Ba1 O6 Ru1 Sr1 Ti1 [F-43m]; SevenNet-0 (machine-learned potential) (remark: doubtful: the cell and its end members may not have kept one structure); formation energy referenced to the Fm-3m phases of Sr2TiRuO6 and Ba2TiRuO6: 6.617 meV atom⁻¹